Simulation summary

Formula	Symmetry	System	Method	Remark	Surface energy [J/m2]
Al1 Ge1 La3	No. 26	(100) slab	DFT-r2SCAN	-	0.97
Cu3 Li2	No. 2	(010) slab	DFT-r2SCAN	-	0.98
N4 Ti1 W3	No. 221	(310) slab	DFT-r2SCAN	perhaps lowered by a distortion	0.41
La3 O6 Y1	No. 148	(21-31) slab	DFT-r2SCAN	-	1.04
As2 Cu1 Th1	No. 129	(111) slab	DFT-r2SCAN	-	0.98
Ga1 Ge3 Ti2	No. 38	(113) slab	DFT-r2SCAN	-	1.34
LaMnSi2	Cmcm	(170) surface	DFT-r2SCAN	-	1.19
Ti5CuBi3	P63/mcm	(0001) surface	r²SCAN+rVV10	-	1.41
Cd8 Na1 Ni4	No. 139	(101) slab, spin-unpolarized	DFT-r2SCAN	-	0.95
SrIn2P2	P63/mmc	(10-10) surface	r²SCAN+rVV10	-	0.84
Cu2 Ge1 Te3	No. 44	(010) slab	r²SCAN+rVV10	-	0.47
Fe3Al	Fm-3m	(110) surface	DFT-r2SCAN	-	2.10
Ga2 In1 N3	No. 36	(100) slab	r²SCAN+rVV10	-	1.97
TiMo5	C2/m	(201) surface	DFT-r2SCAN	-	3.32
β-Mo₂N	-	(101) slab	DFT-r2SCAN	-	2.31
Mo1 Nb2	No. 139	(105) slab	DFT-r2SCAN	-	2.65
Hf2 N1 Zn1	No. 63	(041) slab	DFT-r2SCAN	-	2.06
Co6AlSi	P4/mmm	(100) surface	DFT-r2SCAN	-	2.14
M-fergusonite LuNbO₄	-	(010) slab	DFT-r2SCAN	-	0.81
Mg3 S1 Se2	No. 36	(100) slab	DFT-r2SCAN	-	0.53
Co2 Fe8 Ga1	No. 12	(201) slab	DFT-r2SCAN	-	2.37
Pt2Mo-type VNi₂	No. 71	(110) slab, spin-unpolarized	DFT-r2SCAN	-	2.52
ordered Ba₀.₅Sr₀.₅Pb₃	No. 160	(01-12) slab	DFT-r2SCAN	-	0.45
Ba1 O3 Pd1	No. 221	(111) slab	DFT-r2SCAN	perhaps lowered by a distortion	0.93
Mg1 O3 Zr1	No. 148	(10-14) slab	DFT-r2SCAN	-	1.12
Al1 Ba1 Ge1	No. 187	(11-22) slab	DFT-r2SCAN	-	0.68
Mg2 N1 Sb3 Sn2	No. 5	(110) slab	DFT-r2SCAN	-	0.50
CuCdGaS3	Cm	(11-2) surface	DFT-r2SCAN	-	0.54
Cu1 P1 Si1 Zr1	No. 129	(110) slab	DFT-r2SCAN	-	1.70
Co1 In1 Tc1	No. 107	(001) slab	DFT-r2SCAN	-	1.42
Mn3FeCo4	P4/mmm	(102) surface	DFT-r2SCAN	-	2.50
YSc3O6	P21/m	(30-1) surface	DFT-r2SCAN	-	1.20